{"compound": "CsPb₂HgBr₈", "space_group": "P1̄", "method": "r2SCAN+rVV10", "V/N [Å^3/atom]": 33.1}